First-principles data

A neutral Sc atom on Al's site in H-covered AlN(000-1) surface (one top atom in four left bare, the rest capped with H, 1.00 nm² cell) was studied in r2SCAN+rVV10 (remark: its k-points omit Γ, so the gap may be too wide), where its highest occupied level of the slab (with Sc in the sixth atomic layer, relative to vacuum) equals -4.02 eV and its lowest unoccupied level of the slab (with Sc in the sixth atomic layer, relative to vacuum) equals -0.69 eV.

Within r2SCAN+rVV10, the etch step (*Ge)2(*GeH)Ge• + Br2(g) → (*Ge)2(*GeH)GeBr + Br(g) (the dangling bond taking Br from Br2) on hydrogen-passivated Ge(100)-2×1 surface with one hydrogen atom on each dimer atom (periodic slab with a lateral area of 1.28 nm²) (remark: its k-points omit Γ, so the gap may be too wide) is found to have a slab valence band maximum (VBM) including surface states, relative to vacuum, before reaction of -4.93 eV and a lowest unoccupied orbital energy of the initial slab on the absolute vacuum scale of -4.18 eV.

The reaction O-H* + O-Ge(OH)3* → (O)2Ge(OH)2* + H2O (condensation; following O-H* + GeCl4 → O-GeCl3* + HCl and then O-GeCl3* + H2O → O-GeCl2(OH)* + HCl and then O-GeCl2(OH)* + H2O → O-GeCl(OH)2* + HCl and then O-GeCl(OH)2* + H2O → O-Ge(OH)3* + HCl; the grafted Ge is bonded to one O and two OH of the surface) on hydroxylated α-Al2O3(0001) surface with 15.3 nm⁻² of bridging OH (periodic cell with a 1.37 nm² cross section) was studied in r2SCAN+rVV10, where its highest occupied orbital energy E_HOMO of the unreacted slab (vacuum level at zero) equals -6.06 eV, its position of the initial slab's lowest empty electronic state relative to E_vac equals -0.92 eV, its slab HOMO energy vs. vacuum after reaction (any gas-phase product removed) equals -6.07 eV and its post-reaction slab LUMO (vs. vacuum, any volatile product removed) equals -1.06 eV.

Within r2SCAN+rVV10, the etch step (*O)SiF3 + HCl(g) → *OH + SiClF3(g) (HCl breaking the last Si-O back bond; once the site has reacted with 2 HF) on amorphous SiO2 surface with 1.4 free OH/nm² (at the silicon atom originally bound to fluorine at 1.56, 1.57 and 1.58 Å and to oxygen at 1.59 Å, with the 1.59 Å bond being cleaved, 1.45 nm² slab model) (remark: one patch of a glass that a learned potential made; one site of one small amorphous model; the surface is metastable, as it has a lower form) is found to have a highest occupied energy level of the slab relative to vacuum after the reaction step and removal of any gaseous product of -7.61 eV, an E_LUMO of the reacted slab (E_vac = 0, any gas product removed) of -1.96 eV and a post-reaction outward dipole of the simulation cell minus that of the pre-reaction surface (any gas-phase product excluded) of 0.28 e Å.

The etch step (*N)2Si(OH)2 + H2O(g) + H2O(g) → (*N)Si(OH)3 + *NH + H2O(g) (H2O breaking the Si-N back bond, with a second H2O as the proton's relay; once the site has reacted with 1 H2O; the site also has a dative bond to *NH2) on β-Si3N4(0001) surface with 6.0 NH2 groups and 6.0 NH groups per nm² (periodic slab with a lateral area of 1.50 nm²) was studied in r2SCAN+rVV10, where its slab valence band maximum (VBM) including surface states, relative to vacuum, before reaction equals -4.41 eV and its lowest unoccupied orbital energy of the initial slab on the absolute vacuum scale equals -0.59 eV.

Within r2SCAN+rVV10, the etch step *GaCl2 + HCl(g) → *GaCl2-Cl + H (on 1 As), where Cl is shared with Ga (HCl splitting its H-Cl bond; once the site has reacted with 2 HCl) on adsorbate-free GaAs(110) (periodic slab with a lateral area of 1.35 nm²) (remark: its k-points omit Γ, so the gap may be too wide) is found to have a slab valence band maximum (VBM) including surface states, relative to vacuum, before reaction of -5.83 eV and a lowest unoccupied orbital energy of the initial slab on the absolute vacuum scale of -4.17 eV.